First-principles data

Within r2SCAN+U, titanium niobium oxide (TiNb2O3) (P4/mmm, tetragonal) is found to have a modulus of rigidity (G) of 146 GPa and an E-modulus of 367 GPa.
WRu3B (Pm-3m) was studied in r²SCAN, where its bulk modulus equals 308 GPa.
Within r2SCAN+U, nickel indium aluminum oxide (Ni2InAlO5) (C2/m, monoclinic) is found to have a ρ of 5.99 g/cm^3 and a ΔE vs. competing phases of 46 meV atom⁻¹.
Al2SiN3 (Pnnm, orthorhombic) was studied in r²SCAN, where its net magnetic moment μ equals 0.00 Bohr magnetons per atom.
V3NiSb5 (Cmc21) was studied in r2SCAN+rVV10, where its highest magnetic moment on any atom equals 1.92 μB, its magnetization equals 0.00 T and its absolute spin polarisation at the Fermi level equals 0.00 %.
Within r²SCAN, La2CuSiN4 (P-1, triclinic) (NSP calculation) is found to have a V/N of 14.9 Å^3/atom.
NbFeSn4 intermetallic (P4/nbm, tetragonal) was studied in r²SCAN, where its formation energy per atom equals 0.09 eV atom⁻¹.
ZrTiMnFe3 intermetallic (R3m, rhombohedral) (double counting: fixed, bands: r2scan, kelvin: 600) was studied in r2SCAN+DMFT at 600 K with a fixed double counting, where its relative DMFT spectral weight of the magnetic ions at the poorer gap edge (taken as 0 for no gap or a gap set by a wide band) equals 0.00 %.
NiTeSe5 (P1, triclinic) was studied in r2SCAN+rVV10, where its formation energy per atom equals -0.12 eV atom⁻¹.
Sb5B24O2N22Br6F (P1, triclinic) was studied in HSE06, where its computed energy band gap equals 1.09 eV.
Within r²SCAN, Zr2Sb2O7 (P4_2/ncm, tetragonal) is found to have a ρ of 6.40 g/cm^3, a ΔE vs. competing phases of 98 meV atom⁻¹ and a cohesive energy per atom of 5.89 eV atom⁻¹.
copper niobium telluride (Cu3NbTe4) (P-42m, tetragonal) was studied in r2SCAN+rVV10, where its V/N equals 26.3 Å^3/atom.